Crystal  Symmetry  Functional  Bulk modulus [GPa]
CaRhIn2  #62  r²SCAN  73
TmTaGe  #129  r²SCAN  120